Simulation summary

the reaction Ru(acac)2(CO)2* → Ru(acac)2(CO)* + CO* on Ru(0001) precovered with 7.5 O per nm², 1.59 nm² cell, acac: acetylacetonate | harmonic transition-state theory on RPBE//rev-vdW-DF2 (remark: may be too fast, as any rise to the separated fragments isn't counted; the reactant is unbound in this method, so this means little) | log10 of the forward rate constant in s⁻¹ at 200 °C: 8.2 | log10 of the forward rate constant in s⁻¹ at 300 °C: 9.0 | log10 of the forward rate constant in s⁻¹ at 400 °C: 9.6
reaction WOCl4* + Si* → WOCl3* + SiCl* on Si-terminated tetragonal WSi2(112) precovered with 12.1 O per nm², 1.24 nm² cell | harmonic transition-state theory on rev-vdW-DF2 (remark: this method missed its lab check on clean surfaces' barriers; the surface itself rearranges; it may split as it lands; the layer rearranges into a higher form than its reference, and a lower one may exist; the barrier may be far too high, as the path may not begin at the reactant's lowest pose; may include a further rebuilding of the surface; a lower path may have been missed) | log10 of the forward reaction rate per site in s⁻¹ at unit coverages and 200 °C: -40.5 | log10 of the forward reaction rate per site in s⁻¹ at unit coverages and 300 °C: -31.2 | log10 of the forward reaction rate per site in s⁻¹ at unit coverages and 400 °C: -24.7
the reaction SiH2I2* → SiH2I* + I* on Si-terminated C54-TiSi2(111) precovered with 10.3 CH3 per nm², 1.36 nm² cell | harmonic transition-state theory on optB88-vdW//rev-vdW-DF2 (remark: the same calculation in rev-vdW-DF2 missed its lab check on clean surfaces' barriers; the surface itself rearranges; the layer rearranges into a lower form than its reference; the layer has a lower arrangement that the search missed; counts from the reactant's rearranged layer; may include a further rebuilding of the surface; the barrier may be too low, as DFT didn't follow the whole path) | log10 of the forward rate constant in s⁻¹ at 200 °C: -4.5 | log10 of the forward rate constant in s⁻¹ at 300 °C: -1.3 | log10 of the forward rate constant in s⁻¹ at 400 °C: 0.9
reaction Ir(MeCp)(chd)* → Ir(chd)* + (MeCp)* on Ir(211) precovered with 7.7 CO per nm², 1.82 nm² cell, chd: 1,3-cyclohexadiene | harmonic transition-state theory on RPBE//rev-vdW-DF2 (remark: an adsorbate's ring lies on the surface, and has nearly left its metal; may be too fast, as any rise to the separated fragments isn't counted; the reactant is unbound in this method, so this means little) | log10 of the forward rate constant in s⁻¹ at 200 °C: 11.8 | log10 of the forward rate constant in s⁻¹ at 300 °C: 12.0 | log10 of the forward rate constant in s⁻¹ at 400 °C: 12.2
reaction RuH$_2$(PF$_3$)$_4$* → RuH$_2$(PF$_3$)$_3$* + PF$_3$* on Al-terminated RuAl(100) precovered with 1.9 CH$_3$CH(CH$_2$)CH$_3$ per nm², 1.61 nm² cell | harmonic transition-state theory on optB88-vdW//rev-vdW-DF2 (remark: the same calculation in rev-vdW-DF2 missed its lab check on clean surfaces' barriers; an adsorbed state may be short-lived; may be too fast, as any rise to the separated fragments isn't counted; further bonds break past the saddle) | log10 of the forward rate constant in s⁻¹ at 200 °C: 8.9 | log10 of the forward rate constant in s⁻¹ at 300 °C: 9.7 | log10 of the forward rate constant in s⁻¹ at 400 °C: 10.3
RhCl(CO)$_2$* → Rh(CO)$_2$* + Cl* on Rh(211) precovered with 7.5 CH$_3$/nm², 1.07 nm² cell | harmonic transition-state theory on optB88-vdW//rev-vdW-DF2 (remark: the same calculation in rev-vdW-DF2 missed its lab check on clean surfaces' barriers; the layer rearranges into a higher form than its reference, and a lower one may exist; the barrier may be too high, as the path starts above the reactants' lowest state; the saddle has no imaginary mode on a rigid slab; may be too fast, as any rise to the separated fragments isn't counted) | log10 of the forward rate constant in s⁻¹ at 200 °C: 10.9 | log10 of the forward rate constant in s⁻¹ at 300 °C: 11.2 | log10 of the forward rate constant in s⁻¹ at 400 °C: 11.4
the reaction cyclo[CH(SiI3)CHCHCHCH]* → (Cp)* + SiI3* on Si-terminated HfSi(210) (axes b < c < a) | harmonic transition-state theory on RPBE//rev-vdW-DF2 (remark: it probably has a faster way to split; further bonds break past the saddle) | log10 of the forward rate constant in s⁻¹ at 200 °C: 7.2 | log10 of the forward rate constant in s⁻¹ at 300 °C: 8.3 | log10 of the forward rate constant in s⁻¹ at 400 °C: 9.1 | log10 of the fraction of gas-phase collisions with the surface that lead to reaction at 300 °C: -5.5
reaction ScCp2Cl* → ScCp2* + Cl* on Al/Sc-terminated Al3Sc(111) precovered with 10.3 H per nm², 2.03 nm² cell | harmonic transition-state theory on rev-vdW-DF2 (remark: this method missed its lab check on clean surfaces' barriers; may be too fast, as any rise to the separated fragments isn't counted) | log10 of the forward rate constant in s⁻¹ at 200 °C: 6.5 | log10 of the forward rate constant in s⁻¹ at 300 °C: 7.5 | log10 of the forward rate constant in s⁻¹ at 400 °C: 8.3